Simulation summary

Crystal & Symmetry & System & Method & Remark & Result \\
\hline
NbP & I4$_{1}$md & unsupported (112) film with a thickness of 1.75 nm, made, asymmetric slab of 16 atomic layers, Nb-terminated top surface, T = 300 K, transport along [11-1] & PBEsol on rescaled r²SCAN geometries & not checked against measurements; functionals differ widely on its moments & G$_{ball}$/W 2.47 G₀/nm; ballistic conductance per unit cross-sectional area 0.110 ×10¹⁵ S/m²; conductance per unit cross section relative to bulk in the ballistic limit 2.87; (σ/τ)/(σ/τ)_bulk at equal constant τ 1.57 \\
gas-phase addition Ta((CH$_{3}$)$_{3}$CN)(N(CH$_{3}$)$_{2}$)3 + SiH$_{2}$Cl$_{2}$ → Ta(SiH$_{2}$ClNC(CH$_{3}$)$_{3}$)(N(CH$_{3}$)$_{2}$)3Cl & - & - & ωB97X-D3(BJ) & - & entropy of reaction at 298 K and 1 bar -204.2 J/(mol K); ΔZPE_rxn 13.1 kJ mol⁻¹ \\
InGaZnO4 (R3m) with Mn on 11.1% of the Ga sites (1.4×10²¹ cm⁻³) & - & crystal with Ga and Zn in separate layers, periodic array of neutral dopants, at the undoped r2SCAN lattice & DFT-r2SCAN & not checked against measurements & mean linear strain ε$_{lin}$ if the fixed-cell constraint were released 0.033 %; lattice strain Δc/c₀ at zero stress -0.259 %; in-plane lattice strain (⊥ c) on relaxing the cell 0.178 %; doping-induced linear strain coefficient β (ε = βN) 0.24 Å³; calculated ΔE$_{g}$ from dopant-induced strain only 0.004 eV \\
a-In-Ga-O (cation ratio In:Ga = 2:1) & - & O atom (neighbours Ga at 2.00 Å (which has 5 O), In at 2.03 Å (5 O), In at 2.22 Å (6 O); 2.71 Å from the defect) at an O vacancy (charge 0; the missing O was bonded to 2 In and 1 Ga; nearest metals In at 1.7 Å, Ga at 1.9 Å, In at 2.4 Å, In at 3.4 Å and In at 3.4 Å) & r²SCAN ΔSCF & not checked against measurements; a learned potential made the glass; it may ionize in a larger cell & oxygen 1s core-level binding energy minus its mean value in the film without defects -0.48 eV \\